Simulation summary

amorphous SiO2 with 4.1 OH per nm², reaction (O)2Zr(NMe2)2* + H2O → (O)2Zr(NMe2)(OH)* + HNMe2 (co-reactant's ligand exchange; following O-H* + Zr(NMe2)4 → O-Zr(NMe2)3* + HNMe2 and then O-H* + O-Zr(NMe2)3* → (O)2Zr(NMe2)2* + HNMe2; the grafted Zr is bonded to two O and one OH of the surface), 1.45 nm² cell by r2SCAN+rVV10 (remark: one patch of a glass that a learned potential made) → highest occupied level of the slab (after the step, with any gaseous product gone, relative to vacuum) -5.70 eV, lowest unoccupied level of the slab (after the step, with any gaseous product gone, relative to vacuum) -1.53 eV, change in the cell's outward dipole (after the step, with any gaseous product gone, from the surface before the step) 0.01 e Å
hydroxylated monoclinic HfO2(001), with 7.6 bridging OH per nm², after adding 7.6 HF per nm², one impact of a neutral 25 eV Ar atom, incident along the normal, on a line that passes 1.80 Å from H 0.1 Å above the top and 0.96 Å from F 0.9 Å below the top, slab at 0 K by r2SCAN+rVV10 on r2SCAN geometries (remark: not checked against measurements; a longer run might end differently; one trajectory, not a mean) → lasting energy change (of the relaxed slab and whatever left it, at rest, over the untouched slab and the free projectile) 4.35 eV